Simulation summary

GGA-PBE predicts that hafnium niobium molybdenum nitride (HfNb$_{2}$Mo$_{3}$N$_{6}$) in P$\bar{6}$m2, hexagonal (ordered P$\bar{6}$m2 structure with 33% unlike-atom pairs) has a DOS near E$_{F}$ (about ±0.4 eV) of 0.452 states/eV per atom.

GGA-PBEsol predicts that orthorhombic PdGe has a DOS near E$_{F}$ (about ±0.4 eV) of 0.288 states/eV per atom.

optB88-vdW gives lithium manganese cobalt oxide (Li$_{4}$MnCo$_{3}$O$_{8}$) in R$\bar{3}$m, rhombohedral (-3% equibiaxial strain in (0001)) (remark: doubtful) a DOS near E$_{F}$ (about ±0.4 eV) of 0.265 states/eV per atom.

r²SCAN gives Sc$_{4}$Ir$_{7}$Co intermetallic in C2/m, monoclinic (uniaxial strain ∥ [001]: +2.4%) a DOS near E$_{F}$ (about ±0.4 eV) of 0.796 states/eV per atom.

GGA-PBEsol predicts that Pt8In2Te in P4/mmm (-1.5% biaxial strain in the (001) plane) has a DOS near E$_{F}$ (about ±0.4 eV) of 0.421 states/eV per atom, a total energy per atom referenced to zero strain of 5.040 meV per atom and an average in-plane stress (tensile positive) of -3.198 GPa.

r²SCAN predicts that barium strontium tin silicide (Ba$_{2}$Sr$_{2}$Sn$_{3}$Si$_{5}$) in Cm, monoclinic (-2% equibiaxial strain in (001)) has a DOS near E$_{F}$ (about ±0.4 eV) of 0.166 states/eV per atom, a total energy per atom referenced to zero strain of 9.306 meV per atom and an average in-plane stress (tensile positive) of -2.513 GPa.

WC gives sodium iron zinc arsenide (Na$_{4}$Fe$_{3}$ZnAs$_{4}$) in Pmm2, orthorhombic a DOS near E$_{F}$ (about ±0.4 eV) of 0.643 states/eV per atom, a near-E$_{F}$ spin polarization of -29.90 % and a maximum local spin moment of 2.432 μ_B.

DFT-LDA gives tantalum tungsten molybdenum sulfide (Ta$_{2}$WMoS$_{8}$) in Pmm2, orthorhombic (-1% equibiaxial strain in (010)) a DOS near E$_{F}$ (about ±0.4 eV) of 0.395 states/eV per atom.

GGA-PBE predicts that manganese boride (MnB$_{4}$) in Immm, orthorhombic (FM) has a DOS near E$_{F}$ (about ±0.4 eV) of 0.168 states/eV per atom, a near-E$_{F}$ spin polarization of -6.38 % and a maximum local spin moment of 0.558 μ_B.

GGA-PBEsol predicts that YInSnMoS8 in I-4m2 (at 1.5 GPa) (remark: doubtful) has a DOS near E$_{F}$ (about ±0.4 eV) of 0.179 states/eV per atom.

WC gives Be$_{5}$Fe$_{2}$Al$_{4}$ intermetallic in C2/m, monoclinic (-1.2% equibiaxial strain in (001)) a DOS near E$_{F}$ (about ±0.4 eV) of 0.371 states/eV per atom.

DFT-LDA gives zirconium tungsten molybdenum sulfide (Zr$_{2}$WMoS$_{8}$) in P3m1, trigonal (remark: doubtful) a DOS near E$_{F}$ (about ±0.4 eV) of 0.166 states/eV per atom.